First-principles data

Crystal  Space group  System  Method  Remark  Result
aluminum nitride  -  Mo on the Al site, charge 0, spin 1/2, about Cs symmetry, nucleus: Al with 4 N at 1.87 to 1.91 Å, 2.84 Å from the atom with the most spin, mean of 2 alike  DD-PBE0 on HSE06 geometries  the ground state is unsure; the isotropic part lacks core polarization  ²⁷Al Fermi contact coupling A$_{iso}$ 18.4 MHz; axial part b of the aluminum-27 hyperfine interaction (A∥ = A$_{iso}$ + 2b) 0.82 MHz
Si(100)-(2×1), with one H on each dimer atom, then modified (added HF: 5.1 per nm²)  -  recoil ejection of SiF3 from the surface, kick along the outward normal to the group SiF3 as a whole, which has 1 Si-Si bond to the surface and whose Si lies 1.48 Å below the highest atom, 1.18 nm² cell at 0 K  DFT-r2SCAN  -  length of its Si-Si bond to the surface (before the kick) 2.32 Å; average length of the Si-F bonds within the group before the kick 1.59 angstrom; total Bader charge of the group before recoil -0.41 e
gas-phase formation of RuH$_3$Cl and AlH$_2$Cl from RuH$_2$Cl$_2$ and AlH$_3$ via ligand exchange  -  -  collision theory for hard spheres 5 Å across  not checked against measurements; no saddle was found, and the real rate may be far lower; needs a change of spin, so may be far slower; the pair may be trapped as a complex  upper limit of log10 of the reaction rate constant in cm³ per molecule per second (S = 0 pathway, 100 °C, P → ∞) -9.4; upper limit of log10 of the reaction rate constant in cm³ per molecule per second (S = 0 pathway, 200 °C, P → ∞) -9.3; upper limit of log10 of the reaction rate constant in cm³ per molecule per second (S = 0 pathway, 300 °C, P → ∞) -9.3; upper limit of log10 of the reaction rate constant in cm³ per molecule per second (S = 0 pathway, 400 °C, P → ∞) -9.2
silicon carbodiimide nitride  Aea2  Co on the C site  DFT-r2SCAN  this charge state isn't settled  d$_{NN}$(Co–N) at q = +1 1.65 angstrom; displacement of Co from the lattice site in charge state +1 1.01 angstrom; d$_{NN}$(Co–N) at q = -1 1.67 angstrom; displacement of Co from the lattice site in charge state -1 0.73 angstrom
α-cristobalite SiO2(101) with 4.9 single silanols per nm²  -  loss peak (mostly the antisymmetric deformation of CH3 bonded to Si) in the infrared difference spectrum (after less before, reacting groups only, field normal to the surface, 20 cm-1 line width) of the step O-SiMe3* + MgCp2 → O-Mg(C5H5)* + Si(C5H5)Me3 (earlier: SiMe3(NMe2) binds at O-H and loses NMe2 as HNMe2), 1.6 nm² cell  r2SCAN+rVV10  not checked against measurements; the product may have lower forms  decrease in IR intensity per cell (single-line equivalent, matched by peak height) 6.9 km/mol
TiTaN$_2$  I4$_1$/amd  Be diffusing by the vacancy mechanism, ordered-alloy cell, substitutional defect at N as a complex with a N monovacancy  DFT-r2SCAN  not checked against measurements; activation energies built on it missed their lab check  diffusion barrier along [010] 2.54 eV; E$_m$ (3D), upper bound 2.94 eV; E$_{saddle}$,max (solute hops) − E$_{min}$ (solute–vacancy pair) 2.04 eV
amorphous In-Zn oxide (In:Zn = 1:3)  -  H atom (neighbours Zn at 1.62 Å (which has 3 O), Zn at 1.87 Å (4 O), In at 2.32 Å (4 O); nearest O at 2.47 and 2.60 Å) at an O vacancy holding one H (charge -1; as H on metal; the missing O was bonded to 2 In and 1 Zn; nearest metals Zn at 1.9 Å, In at 2.1 Å, In at 2.2 Å, Zn at 2.6 Å and Zn at 2.9 Å)  DFT-r2SCAN  such values missed their lab check, which had only other elements; a learned potential made the glass; it may ionize in a larger cell; metals trap two of the electrons, and in HSE06 such forms are almost never as stable as charge +1  ²H C_Q 0.061 MHz; asymmetry parameter η of the electric field gradient tensor 0.32
cadmoselite (cadmium selenide)  -  Ca on the Cd site, atoms exchanged with reservoirs of the pure elements  rev-vdW-DF2 with HSE06 band edges  not checked against measurements  formation energy ΔE$_f$ with the Fermi level at the center of the bandgap -2.20 eV; thermodynamically stable charge state at E$_F$ = E$_{VBM}$ + E$_g$/2 0.00 e
sapphire (aluminum oxide)  -  Co at an interstitial site, q = +1, spin state 2S = 2  HSE06 (partly with r2SCAN force constants) + T-matrix  not checked against measurements; the defect's scattering is probably a little low; a charged defect's resonance can depend on the cell's size; leaves out scattering by the defect's spin or reorientation  lowest resonance frequency in phonon scattering from the phase shifts, including broad resonances 5.4 THz
MoSi2(110) surface step SiF2I2(a) → SiFI2(a) + F(a) (tetragonal phase, Mo/Si-terminated)  -  -  optB88-vdW//rev-vdW-DF2  not checked against measurements  surface reaction energy ΔE, each adsorbate in its own cell -0.31 eV
protonolysis reaction TaI$_5$ + (CH$_3$)$_3$CNH$_2$ → Ta((CH$_3$)$_3$CNH)I4 + HI in the gas phase  -  -  transition-state theory with Eckart tunneling on ωB97M-V//ωB97X-D3(BJ)  this method missed its lab check on rates  log10 k$_{HPL}$ at 100 °C (k in cm³/molecule/s) -20.9; log10 k$_{HPL}$ at 200 °C (k in cm³/molecule/s) -19.8; log10 k$_{HPL}$ at 300 °C (k in cm³/molecule/s) -19.1; log10 k$_{HPL}$ at 400 °C (k in cm³/molecule/s) -18.5
hydroxylated monoclinic HfO$_2$ ($\bar{1}$11) facet with 2.3 terminal OH and 2.3 μ-OH groups per nm²  -  Si atom (bonded to 2 Cl, and to O of the surface) of intact adsorbed SiCl2, adsorbed at an areal density of 0.76/nm²  HSE06 ΔSCF on r2SCAN+rVV10 geometries  its lab check passed, but had no case like this; at best metastable, as a reacted form is lower  BE(Si 2p3/2) relative to E$_{vac}$ of the surface prior to adsorption (single-line experimental calibration) 106.85 eV
atomic boron on Cu(100)  -  1.7 B/nm², most stable site  rev-vdW-DF2  -  vertical position of B above the clean surface's outermost atoms 0.53 angstrom; B–Cu nearest-neighbour distance 1.96 angstrom; Bader charge of the boron atom -0.12 e
amorphous Ga-Zn-O with Ga:Zn = 1:2  -  O atom (neighbours Zn at 1.89 Å (which has 4 O), Zn at 1.98 Å (4 O), Zn at 2.04 Å (3 O), Zn at 2.14 Å (4 O); 2.98 Å from the defect) at interstitial H (charge -1; as H on metal; nearest metals Zn at 1.6 Å, Zn at 1.8 Å, Ga at 3.2 Å, Ga at 3.4 Å and Zn at 3.5 Å)  HSE06 on r2SCAN geometries  such values missed their lab check; a learned potential made the glass; usually not the lowest form at this charge; includes a lasting rearrangement of the glass; the sign means little, as η is near 1  electric quadrupole coupling constant C_Q of the O-17 nucleus 1.88 MHz; asymmetry parameter η of the electric field gradient tensor 0.99
bixbyite indium(III) oxide  -  vacancy–N complex (v$_{O}$–N$_{O}$), M$_{tot}$ = 1 μ_B at q = +2, M$_{tot}$ = 0 μ_B at q = +1, metastable state at q = +1  DFT-r2SCAN  one charge is never the lowest (negative U); such values missed their lab check  reorganization energy in charge state +2, from the optimized geometry of charge state +1 0.74 eV; S$_{HR}$ in charge state +2, from the geometry of charge state +1 26; effective phonon energy ħΩ in charge state +2, along the +2/+1 configuration coordinate 23 meV; reorganization energy in charge state +1, from the optimized geometry of charge state +2 0.88 eV; S$_{HR}$ in charge state +1, from the geometry of charge state +2 25; effective phonon energy ħΩ in charge state +1, along the +2/+1 configuration coordinate 30 meV
BZO  Pm$\bar{3}$m  (110) cleavage, Pm-3m perovskite, cleavage through an atomic plane with its atoms shared between the two fracture surfaces, O termination on both  DFT-r2SCAN  this cut was chosen for its relaxed work, and a flat one may break fewer bonds  decohesion stress at 1.4 Å opening without atomic relaxation 17.5 GPa; decohesion stress at 1.9 Å opening without atomic relaxation 10.0 GPa; decohesion stress at 2.6 Å opening without atomic relaxation 4.12 GPa; decohesion stress at 3.6 Å opening without atomic relaxation 1.15 GPa
ferroelectric orthorhombic (Pca2_1) Hf$_{0.5}$Zr$_{0.5}$O$_2$ with 1.56% uncompensated oxygen vacancies (per O site)  -  lattice-matched to the polar phase's (001) plane under +2% biaxial strain, own minimum-energy orientation, cation disorder from a single Hf$_{16}$Zr$_{16}$O$_{63}$ SQS  r2SCAN+rVV10  -  mean Hf charge state from Bader partitioning, positive for electron loss 2.73 e; mean Zr charge state from Bader partitioning, positive for electron loss 2.62 e; mean O charge state from Bader partitioning, positive for electron loss -1.36 e
unsupported ML h-BN  -  recoil ejection of N from the surface, T = 0 K, cell area A = 4.06 nm², outward recoil ⊥ surface, outermost N bound to 3 substrate B atoms  r2SCAN molecular dynamics  from the kinematics of one elastic head-on hit from behind, so not a sputtering threshold  He ion energy at which the maximum energy transfer equals the threshold recoil energy 29.3 eV; Ne ion energy at which the maximum energy transfer equals the threshold recoil energy 20.9 eV; Ar ion energy at which the maximum energy transfer equals the threshold recoil energy 26.3 eV; Kr ion energy at which the maximum energy transfer equals the threshold recoil energy 41.2 eV; Xe ion energy at which the maximum energy transfer equals the threshold recoil energy 58.1 eV; minimum electron kinetic energy needed to reach the recoil threshold 116 keV
NH$_2$ adsorbed on a (321) molybdenum surface already carrying 1.8 acetylacetonate groups per square nanometer  -  1.67 nm² cell, acac: acetylacetonate  RPBE//rev-vdW-DF2  the same calculation in rev-vdW-DF2 missed its lab check on clean surfaces; the layer has a lower arrangement that the search missed; the clean surface's cell may differ in width  adsorption energy relative to that on the clean surface (positive = destabilized) 0.19 eV
an extra Mo atom in amorphous TeO2  -  charge +2, Fermi level at mid-gap, mean over cells' lowest sites  HSE06 on r2SCAN geometries  not checked against measurements; a learned potential made the glass  solution energy relative to an isolated Mo atom -6.27 eV
amorphous In-Zn-O with In:Zn = 2:1  -  O atom (bonded to 2 In and 1 Zn; 2.85 Å from the defect) at an O vacancy (charge +2; the missing O was bonded to 3 In and 1 Zn; nearest metals Zn at 2.1 Å, In at 2.4 Å, In at 2.5 Å, In at 3.0 Å and Zn at 3.7 Å)  LAK on r2SCAN geometries  such values missed their lab check; a learned potential made the glass; includes a lasting rearrangement of the glass  electric quadrupole coupling constant C_Q of the O-17 nucleus 5.59 MHz
clean monoclinic ZrO$_2$(001) slab  -  O atom (in CH3O; bonded to C, and to 2 Zr of the surface) of reacted MeOH (split into CH3O (on Zr) and H (on O)), adsorbed at an areal density of 0.93/nm²  r2SCAN ΔSCF on r2SCAN+rVV10 geometries  its lab check passed, but had no case like this; the surface is metastable, as it has a lower form; other products may be lower  BE(O 1s) relative to E$_{vac}$ of the surface prior to adsorption (single-line experimental calibration) 536.93 eV; oxygen 1s core-electron binding energy shift (ΔCEBE) from the same level in the substrate 1.25 eV; initial-state part of BE(O 1s) − BE(substrate O 1s) 0.39 eV; relaxation contribution to the O 1s chemical shift with respect to the substrate peak 0.86 eV
Si–N bond cleavage by H$_3$PO$_4$ together with H$_3$O⁺ in the silicon nitride cluster model Si(NH$_2$)$_2$F-N(SiH$_3$)$_2$ in aqueous solution  -  1 M pre-complexed etchant, +3 explicit H2O, associative route  r2SCAN-D4/SMD//B3LYP-D4  this method missed its lab check; no saddle was found, so a constrained structure stands in for it  ΔG‡(TS1) vs. separated reactants (Si–O formation, 25 °C) -1.5 kJ/mol; Gibbs energy ΔG of transition state 3 (silicon–oxygen bond formation) at 25 °C with respect to the reactants at infinite separation -53.1 kJ/mol
monoclinic ZrO$_2$, space group P21/c, with Sc on 12.5% and Mo on 6.25% of cation sites  -  cell and ions relaxed to zero stress, single Zr$_{26}$Sc$_4$Mo$_2$O$_{64}$ SQS cell  r2SCAN+rVV10  not checked against measurements  relative energy with respect to the ferroelectric Pca2_1 phase -37.0 meV per formula unit